Computed values

PBEsol gives a neutral vacant cadmium site (site 6 of 6) in Cd₃SSe₂ (#156) (36-atom simulation cell, with respect to the elemental phases) an E_f of 3.27 eV.
PBEsol predicts that the (001) surface of Hf5Bi4 (I4/m) (7.6 Å film) has a surface energy γ of 1.37 J m⁻².
r2SCAN gives an indium substitutional on tantalum in L12 Rh₃Ta (site fraction 1/8) a DOS near E_F (about ±0.4 eV) of 0.625 states/eV per atom.
r2SCAN gives InLiSi₂O₆ clinopyroxene(001) (7.6 Å thick) a valence band maximum below the vacuum level of 6.25 eV.
rSCAN predicts that the (110) surface of chalcopyrite CuGaSe2 (I-42d) (4.0 Å film) has an electron affinity χ of 3.68 eV. Measurements on CuGaSe2 (I-42d) find an electron affinity of 4 eV.
PET-MAD-S 1.6 (machine-learned potential) predicts that an aluminum substitutional on gallium in GaBiTeO₆ (#149) (site fraction 1/6) has a substitution energy of -3.05 eV.
HSE06+D3(BJ) gives a sulfur substitutional on selenium (3-fold site) in BiSb₅Se₂Te₇ (#156) (site fraction 1/6) (remark: doubtful: it includes the strain energy of another functional's geometry) a substitution energy of 0.05 eV.
HSE06 predicts that a neutral vacant palladium site (6-fold site) in PdZrMg (#157) (27 atoms/cell) has a DOS near E_F (about ±0.4 eV) of 0.642 states/eV per atom.
HSE06 predicts that a neutral vacant antimony site in Sn₃Sc₁₀Sb₃ (#189) (32-atom simulation cell, with respect to the elemental phases) (remark: doubtful: it includes the strain energy of another functional's geometry) has an E_f of 4.22 eV.
PBEsol gives In substituting for Al in Ni2Cu3Al3 (P-62m) (1 in 9) a DOS near E_F (about ±0.4 eV) of 0.295 states/eV per atom.
HSE06+D3 predicts that an ultrathin sheet of Sb₂STe₂ (#166) (thickness 1 layer) has a calculated minimum direct band gap of 1.346 eV and a hole eff. mass (directional harmonic avg.) of 0.243 mₑ.
r2SCAN+SOC predicts that a copper substitutional on gold (5-fold site) in Ga₄AgAu₃Sr₂ (#21) (site fraction 1/9) has a DOS near E_F (about ±0.4 eV) of 0.428 states/eV per atom.
PBEsol gives Hf substituting for Ti (next to 4 Pt, 4 Ti and 4 Zn) in Ti3Pt2Zn (Pmma) (1 in 12) a unit cell dimension a of 13.52 angstrom, a lattice constant b of 2.822 angstrom, a lattice parameter c of 4.754 angstrom, an average distance from the dopant site to its 12 nearest neighbors of 2.793 angstrom and a lattice volume change on a per-atom basis of 1.435 %.
r2SCAN+rVV10 gives ordered InP₀.₅As₀.₅(100) (#29) (10.9 Å thick) an electron affinity χ of 4.38 eV.
r2SCAN gives a lithium substitutional on silicon in Ru₂Si (#62) (site fraction 1/8) a substitution energy of 2.58 eV.
r2SCAN gives LiO(112̄0) (#187) (9.3 Å thick) an electron affinity χ of 2.15 eV.
r2SCAN+rVV10 predicts that Ni₃RuY₂P₄ (#115) has a DOS near E_F (about ±0.4 eV) of 0.425 states/eV per atom.
r2SCAN gives a neutral vacant zirconium site (next to 2 C and 4 N) in NbZrCN (#25) (32 atoms/cell) an average displacement of first-nearest-neighbor atoms away from the defect site of 0.044 angstrom and a largest displacement magnitude among host-lattice atoms of 0.155 angstrom.
r2SCAN gives a germanium substitutional on aluminum (site 1 of 2) in Al₃Sc₄N₇ (#12) (site fraction 1/9) a calculated maximum gap around the Fermi energy of 1.116 eV and a calculated highest occupied to lowest unoccupied eigenvalue gap of 0.000 eV.
r2SCAN gives a tantalum substitutional on scandium in In₅PdSc (#123) (site fraction 1/4) a unit cell dimension a of 4.633 angstrom, a lattice parameter c of 7.189 angstrom, an average distance from the dopant site to its 14 nearest neighbors of 3.211 angstrom and a lattice volume change on a per-atom basis of -1.178 %.
r2SCAN+rVV10 gives a magnesium substitutional on calcium in YCaS₂ (#166) (site fraction 1/7) (remark: doubtful: it includes the strain energy of another functional's geometry) a substitution energy of 2.11 eV.
r2SCAN predicts that SnGe11 (P31m) has a unit cell dimension a of 7.016 angstrom and a lattice parameter c of 6.685 angstrom.
HSE06 gives TiAg₂MgSe₄(100) (#82) (11.8 Å thick) an electron affinity χ of 4.34 eV.
rVV10 predicts that Sn₂HfS₂Te₃Se (#1) has a V/N of 29.3 Å3/atom.